{"compound": "TaNi2Te3", "space_group": "P21/m", "method": "r²SCAN+rVV10", "intraband plasma frequency [eV]": 1.94, "rms band velocity at the Fermi level [×10⁵ m/s]": 3.01, "ρ·λ [×10⁻¹⁶ Ω m²]": 42.5, "minimum plasma energy ħω_p [eV]": 0.65, "ωp,max [eV]": 3.04, "best-axis ρλ [×10⁻¹⁶ Ω m²]": 18.0}
{"compound": "NdMgCu4", "space_group": "F-43m", "method": "r²SCAN", "intraband plasma frequency [eV]": 4.41, "rms band velocity at the Fermi level [×10⁵ m/s]": 5.28, "ρ·λ [×10⁻¹⁶ Ω m²]": 13.7}
{"compound": "PtIn5", "space_group": "P21/m", "method": "r²SCAN", "intraband plasma frequency [eV]": 5.60, "rms band velocity at the Fermi level [×10⁵ m/s]": 8.49, "ρ·λ [×10⁻¹⁶ Ω m²]": 14.2, "minimum plasma energy ħω_p [eV]": 4.88, "ωp,max [eV]": 6.74, "best-axis ρλ [×10⁻¹⁶ Ω m²]": 10.2}
{"compound": "Y2IrCuC", "space_group": "P4/mmm", "method": "r²SCAN", "intraband plasma frequency [eV]": 3.92, "rms band velocity at the Fermi level [×10⁵ m/s]": 6.32, "ρ·λ [×10⁻¹⁶ Ω m²]": 20.8, "minimum plasma energy ħω_p [eV]": 3.86, "ωp,max [eV]": 4.04, "best-axis ρλ [×10⁻¹⁶ Ω m²]": 19.4}
{"compound": "Y6Pd2Ag", "space_group": "Immm", "method": "r²SCAN", "intraband plasma frequency [eV]": 1.34, "rms band velocity at the Fermi level [×10⁵ m/s]": 1.34, "ρ·λ [×10⁻¹⁶ Ω m²]": 41.7, "minimum plasma energy ħω_p [eV]": 1.13, "ωp,max [eV]": 1.63, "best-axis ρλ [×10⁻¹⁶ Ω m²]": 30.9}
{"compound": "MnFeOTe", "space_group": "P21/m", "method": "r²SCAN", "intraband plasma frequency [eV]": 1.61, "rms band velocity at the Fermi level [×10⁵ m/s]": 2.62, "ρ·λ [×10⁻¹⁶ Ω m²]": 67.6, "minimum plasma energy ħω_p [eV]": 0.49, "ωp,max [eV]": 2.56, "best-axis ρλ [×10⁻¹⁶ Ω m²]": 32.7}
{"compound": "Au6In5", "space_group": "Cmmm", "method": "r²SCAN", "intraband plasma frequency [eV]": 6.22, "rms band velocity at the Fermi level [×10⁵ m/s]": 9.71, "ρ·λ [×10⁻¹⁶ Ω m²]": 13.0, "minimum plasma energy ħω_p [eV]": 5.29, "ωp,max [eV]": 6.96, "best-axis ρλ [×10⁻¹⁶ Ω m²]": 10.7}
{"compound": "SnMo6S8", "space_group": "R-3", "method": "r²SCAN", "intraband plasma frequency [eV]": 1.62, "rms band velocity at the Fermi level [×10⁵ m/s]": 1.62, "ρ·λ [×10⁻¹⁶ Ω m²]": 33.1, "minimum plasma energy ħω_p [eV]": 1.49, "ωp,max [eV]": 1.84, "best-axis ρλ [×10⁻¹⁶ Ω m²]": 27.5}
{"compound": "ordered Rb0.5Na0.5Tl2", "space_group": "P6/mmm", "method": "r²SCAN", "intraband plasma frequency [eV]": 3.56, "rms band velocity at the Fermi level [×10⁵ m/s]": 5.86, "ρ·λ [×10⁻¹⁶ Ω m²]": 23.9, "minimum plasma energy ħω_p [eV]": 1.91, "ωp,max [eV]": 4.14, "best-axis ρλ [×10⁻¹⁶ Ω m²]": 18.0}
{"compound": "Mg6RhGa2", "space_group": "P-62m", "method": "r²SCAN", "intraband plasma frequency [eV]": 4.76, "rms band velocity at the Fermi level [×10⁵ m/s]": 7.78, "ρ·λ [×10⁻¹⁶ Ω m²]": 18.1, "minimum plasma energy ħω_p [eV]": 4.49, "ωp,max [eV]": 5.26, "best-axis ρλ [×10⁻¹⁶ Ω m²]": 15.5}
{"compound": "Y5SiTe5", "space_group": "C2/m", "method": "r²SCAN+rVV10", "intraband plasma frequency [eV]": 2.53, "rms band velocity at the Fermi level [×10⁵ m/s]": 5.80, "ρ·λ [×10⁻¹⁶ Ω m²]": 45.5, "minimum plasma energy ħω_p [eV]": 2.22, "ωp,max [eV]": 2.96, "best-axis ρλ [×10⁻¹⁶ Ω m²]": 34.9}
{"compound": "LaNi4Zn8", "space_group": "I4/mmm", "method": "r²SCAN", "intraband plasma frequency [eV]": 4.58, "rms band velocity at the Fermi level [×10⁵ m/s]": 4.37, "ρ·λ [×10⁻¹⁶ Ω m²]": 11.0, "minimum plasma energy ħω_p [eV]": 3.40, "ωp,max [eV]": 5.06, "best-axis ρλ [×10⁻¹⁶ Ω m²]": 9.28}
{"compound": "Y6Ir2AuTe3", "space_group": "C2/m", "method": "r²SCAN+rVV10", "intraband plasma frequency [eV]": 2.80, "rms band velocity at the Fermi level [×10⁵ m/s]": 4.27, "ρ·λ [×10⁻¹⁶ Ω m²]": 29.2, "minimum plasma energy ħω_p [eV]": 2.68, "ωp,max [eV]": 3.03, "best-axis ρλ [×10⁻¹⁶ Ω m²]": 26.1}
{"compound": "La2Pd2Ge", "space_group": "Immm", "method": "r²SCAN", "intraband plasma frequency [eV]": 2.47, "rms band velocity at the Fermi level [×10⁵ m/s]": 4.53, "ρ·λ [×10⁻¹⁶ Ω m²]": 38.5, "minimum plasma energy ħω_p [eV]": 2.19, "ωp,max [eV]": 2.82, "best-axis ρλ [×10⁻¹⁶ Ω m²]": 31.9}
{"compound": "CaPtAgAl5", "space_group": "Imm2", "method": "r²SCAN", "intraband plasma frequency [eV]": 5.21, "rms band velocity at the Fermi level [×10⁵ m/s]": 8.77, "ρ·λ [×10⁻¹⁶ Ω m²]": 16.5, "minimum plasma energy ħω_p [eV]": 4.99, "ωp,max [eV]": 5.61, "best-axis ρλ [×10⁻¹⁶ Ω m²]": 14.3}
{"compound": "Y8BiAs3Te4", "space_group": "R-3m", "method": "r²SCAN+rVV10", "intraband plasma frequency [eV]": 3.29, "rms band velocity at the Fermi level [×10⁵ m/s]": 5.80, "ρ·λ [×10⁻¹⁶ Ω m²]": 27.6, "minimum plasma energy ħω_p [eV]": 2.77, "ωp,max [eV]": 3.52, "best-axis ρλ [×10⁻¹⁶ Ω m²]": 24.2}